First-principles data

Within r2SCAN, cubic BN (F-43m) doped with O on 6.25% of the N sites (5.3×10²¹ cm⁻³) (neutral dopants arranged periodically, fixed undoped r2SCAN cell, without spin-orbit interaction) (remark: not checked against measurements) is found to have a Fermi energy measured from the bottom of the conduction band for rigid filling of the undoped host bands with as many electrons of 1.126 eV and a Fermi-level density of states N(E_F) for the same number of electrons in rigid host bands of 8e+21 per eV per cm³.